Within LDA, monoclinic Ag3Cu3Al2 (Pm, monoclinic) is found to have a ΔHf of -0.1 eV per atom.